DFT results

r2SCAN+rVV10 predicts that the reaction O-Hf(NEtMe)3* → O-Hf(NEtMe)(NMeCHMe)* + HNEtMe (hydrogen transfer between ligands; following O-H* + Hf(NEtMe)4 → O-Hf(NEtMe)3* + HNEtMe; the grafted Hf is bonded to two O of the surface) on hydroxylated m-HfO2(-111) (2.3 terminal OH nm⁻², 2.3 bridging OH nm⁻²) (1.31 nm² slab cell) has a Hf-C internuclear distance across the new bond in the optimized product structure of 2.23 Å.
ωB97M-V/SMD//B3LYP-D4 with no outer waters predicts that aqueous N2H4 (singlet; ligand, in any protonation state: hydrazine) has an IAO-derived charge q on the most negatively charged ligating atom of -0.59 e and a charge of the most positive hydrogen atom in the intrinsic atomic orbital basis of 0.305 e.
PBEsol + Boltzmann transport with a constant mean free path predicts that NiPdP in P-62m (r2SCAN structure) (remark: the same calculation in r2SCAN missed its lab check) has an apparent carrier conc. n_Hall at 295 K (from magnitude of avg. RH) of 4.63 ×10²² cm⁻³ and a Hall mobility at 295 K normalized to a 1 nm mean free path of 1.12 cm² V⁻¹ s⁻¹.
LAK on r2SCAN geometries gives an H on metal at an O vacancy holding two H (charge 0) in amorphous InGaZnO4 with a low mass density of 4.75 g cm⁻³ (remark: such values missed their lab check, which had only other elements; a learned potential made the glass) a ²H C_Q magnitude (mean of 16 sites) of 0.064 MHz, a ²H C_Q magnitude (min. of 16 sites) of 0.031 MHz, a highest absolute value of C_Q(²H) across 16 sites of 0.099 MHz, a variability (1 SD) in the magnitude of the ²H QCC (C_Q) across 16 sites of 0.020 MHz, a size of the quadrupole coupling C_Q of ²H (mean over the 3 sites where it's bonded to 1 Ga and 1 Zn) of 0.079 MHz and a size of the quadrupole coupling C_Q of ²H (mean over the 3 sites where it's bonded to 1 In and 1 Zn) of 0.057 MHz.
r2SCAN+rVV10 predicts that one copper atom on an unsupported, defect-free monolayer of 1T-TiS2 (remark: this method missed its lab check) has an E_sheet + E_free atom − E_sheet+atom at the most stable site of 3.58 eV, a penetration transition-state energy vs. free atom of -1.48 eV, an energy relative to bulk Cu at its deepest site of 0.56 eV and a ΔETS for passing through the sheet (ref. bulk Cu) of 2.65 eV.
DD-r2SCAN predicts that P substituting for C adjacent to a vacancy on the Si sublattice in 4H-SiC (on the hexagonal site of Si and the quasi-cubic site of C, magnetic moment 0 μB at charge -1 and 1 μB at charge -2, metastable configuration at charge -2) (remark: the same atoms are lower as another defect; a lower electronic state was found; such values missed their lab check) has an emission linewidth at 0 K for hole capture by the -2 charge state of 0.34 eV.
r2SCAN+rVV10//rev-vdW-DF2 gives the reaction 5 Mo((CH3)3CN)2(N(CH3)2)2(g) + 3 SiCl4(g) → Mo5Si3(s) + 10 CH3C(CH2)CH3(g) + 10 CH3NCH2(g) + 4 H2(g) + 5 N2(g) + 12 HCl(g) (remark: this method missed its lab check, putting depositions too far uphill) an electronic energy change of the reaction, ΔE of 28.00 eV, a Gibbs reaction energy at 200 °C, all gases at 1 bar each of 0.65 eV, a Gibbs reaction energy at 300 °C, all gases at 1 bar each of -4.27 eV and a Gibbs reaction energy at 400 °C, all gases at 1 bar each of -9.19 eV.
ωB97M-V//ωB97X-D3(BJ) predicts that the gas-phase dissociation InMe2(OCH2CF3)⁺ → InMe2 + OCH2CF3⁺ (rearranged) (remark: not checked against measurements) has an energy of dissociation at 0 K of 2.83 eV.